Simulation summary

Calculations on hafnium replacing lanthanum (site 1 of 2) in LaZnSn (space group P63/mmc, no. 194) (1 in 12) with r2SCAN yield a substitution energy of 2.8 eV.